## magnesium cadmium zinc oxide (MgCdZn4O6) (Cm, monoclinic), O(i)^{0} defect, 24-atom cell, from the pure elements
PBE+D3(BJ) results
remark: doubtful: it includes the strain energy of another functional's geometry
formation enthalpy: 1.68 eV

## GeSi3O8 (Cmmm), P substituting for O (site 1 of 3), 1 in 16
mBJ results
net spin magnetic moment per cell: 1 Bohr magnetons
largest local spin magnetic moment μ_spin: 0.529 Bohr magnetons